Computed values

formula, symmetry, theory, remark, result
P4/nmm HfSiS(001) on I-42d ZnSnP2(100), -, r2SCAN+rVV10, this method failed a lab check: work of separation, separation work 0.202 J/m²
β-Mo₂N(001) on top of L-Mg₂NF(001), -, r2SCAN+rVV10, this method failed a lab check: work of separation, separation work 2.24 J/m²
hexagonal Ti₂AlC(0001) on top of cubic AlAs(111)A, -, r2SCAN+rVV10, this method failed a lab check: work of separation, separation work 2.77 J/m²
bcc Li(110) on top of cubic NdB₆(111), -, r2SCAN+rVV10, -, separation work 1.47 J/m²; shortest film–substrate distance 2.23 angstrom; Φ(Li) − Φ(NdB₆) -0.932 eV
P-3m1 La2O2S(01-11) on P21/c La2SiO5(10-1), -, r2SCAN+rVV10, -, separation work 0.868 J/m²; shortest film–substrate distance 2.49 angstrom; potential step due to the interface dipole -0.122 eV
"I41/amd Sn(100) on Pbcn FeAl3Si2(110), fit 3", -, r2SCAN+rVV10, -, separation work 1.55 J/m²; shortest film–substrate distance 2.55 angstrom; Φ(Sn) − Φ(FeAl₃Si₂) -0.389 eV
CdPo, F-43m, r2SCAN+rVV10, without spin-orbit coupling, calculated E_gap 0.00 eV
"Cmcm ZrSi(001) on I41/amd BaCu2O2(100), fit 2", -, r2SCAN+rVV10, -, shortest film–substrate distance 2.00 angstrom; potential step due to the interface dipole 1.17 eV